{"compound": "Ca2Pd2Bi(0 1 0) surface", "space_group": "C2/c", "system": "11.3 Å thin film", "method": "hybrid DFT (HSE06)", "theoretical bandgap [eV]": 0.0}